- CuScSi2O6 (C2/c, monoclinic): PBE mean atomic volume 14.4 Å³ per atom